DFT results

| Crystal | Symmetry | System | Theory | DOS within ~0.2 eV of EF [states/eV per atom] |
|---|---|---|---|---|
| Nb3Se2 | I4/mmm, tetragonal | biaxial ε∥ = +2%, (001) plane | DFT-LDA | 0.470 |